Calculated properties

With r²SCAN + T-matrix and Boltzmann transport, we obtain for interstitial Fe in rutile SnO2 (P42/mnm) (charge +2, 4 unpaired electrons, no free-carrier scattering, averaged over directions) (remark: this method missed its lab check on dopants that give free carriers; the defect's scattering is probably a little low; leaves out scattering by the defect's spin or reorientation) a critical defect concentration for a 10% drop in κL at room temperature of 1.6e+19 cm⁻³ and a critical defect concentration for a 50% drop in κL at room temperature of 2.4e+20 cm⁻³.
Calculations on Cr on the Ge site in zincblende Ge0.5Si0.5 (ordered approximant, q = -1 defect with 3 unpaired e⁻, free-carrier scattering not included) with PBEsol (partly with r²SCAN force constants) + T-matrix and Boltzmann transport (remark: the same calculation in r2SCAN missed its lab check on dopants that give free carriers; leaves out scattering by the defect's spin or reorientation; rough, as its electronic state depends on the k-points; the real, disordered material conducts heat much less well) yield a critical defect concentration for a 10% drop in κL at room temperature of 6.5e+17 cm⁻³ and a critical defect concentration for a 50% drop in κL at room temperature of 1.5e+19 cm⁻³.
With r²SCAN + T-matrix and Boltzmann transport, we obtain for interstitial Fe in BN (F-43m) (charge +1, 1 unpaired electron, no free-carrier scattering) (remark: this method missed its lab check on dopants that give free carriers; the defect's scattering is probably a little low; leaves out scattering by the defect's spin or reorientation; rough, as an atom is too loosely held to be harmonic) a critical defect concentration for a 10% drop in κL at room temperature of 1e+18 cm⁻³ and a critical defect concentration for a 50% drop in κL at room temperature of 1.5e+19 cm⁻³.
With HSE06 (partly with r²SCAN force constants) + T-matrix and Boltzmann transport, we obtain for the Al interstitial in monoclinic gallium oxide (direction-averaged, defect charge +3, carrier-phonon scattering not included) (remark: the same calculation in r2SCAN missed its lab check on dopants that give free carriers; the defect's scattering is probably a little low) a critical defect concentration for a 10% drop in κL at room temperature of 1.9e+19 cm⁻³ and a critical defect concentration for a 50% drop in κL at room temperature of 3.1e+20 cm⁻³.
With PBEsol (partly with r²SCAN force constants) + T-matrix and Boltzmann transport, we obtain for the H interstitial in zincblende gallium antimonide (F-43m) (q = -1, without phonon-carrier scattering) (remark: the same calculation in r2SCAN missed its lab check on dopants that give free carriers; the defect's scattering is probably a little low; from a small supercell, whose images affect the defect strongly; the host's gap nearly or wholly closes in this functional) a critical defect concentration for a 10% drop in κL at room temperature of 5.9e+18 cm⁻³ and a critical defect concentration for a 50% drop in κL at room temperature of 9.9e+19 cm⁻³.
Calculations on the Ni interstitial in zincblende aluminum phosphide (F-43m) (zero net charge) with r²SCAN + T-matrix and Boltzmann transport (remark: this method missed its lab check; rough, as an atom is too loosely held to be harmonic) yield a critical defect concentration for a 10% drop in κL at room temperature of 9.9e+18 cm⁻³ and a critical defect concentration for a 50% drop in κL at room temperature of 1.7e+20 cm⁻³.
Calculations on Ti on Al's site in wurtzite AlN (P63mc) (charge -1, 2 unpaired electrons, no free-carrier scattering, averaged over directions) with PBEsol (partly with r²SCAN force constants) + T-matrix and Boltzmann transport (remark: the same calculation in r2SCAN missed its lab check on dopants that give free carriers; the defect's scattering is probably a little low; leaves out scattering by the defect's spin or reorientation) yield a critical defect concentration for a 10% drop in κL at room temperature of 4.9e+18 cm⁻³ and a critical defect concentration for a 50% drop in κL at room temperature of 8e+19 cm⁻³.
Calculations on Pd on the Mg site in rocksalt magnesium oxide (q = +2, without phonon-carrier scattering) with PBEsol (partly with r²SCAN force constants) + T-matrix and Boltzmann transport (remark: the same calculation in r2SCAN missed its lab check on dopants that give free carriers; the defect's scattering is probably a little low) yield a critical defect concentration for a 10% drop in κL at room temperature of 2.6e+19 cm⁻³ and a critical defect concentration for a 50% drop in κL at room temperature of 3.6e+20 cm⁻³.
With r²SCAN + T-matrix and Boltzmann transport, we obtain for Au on the Ga site in zincblende gallium arsenide (F-43m) (charge state 0, 2 unpaired spins) (remark: this method missed its lab check; leaves out scattering by the defect's spin or reorientation; rough, as its electronic state depends on the k-points; sensitive to a small gap between the defect's levels) a critical defect concentration for a 10% drop in κL at room temperature of 1.8e+18 cm⁻³ and a critical defect concentration for a 50% drop in κL at room temperature of 5.2e+19 cm⁻³.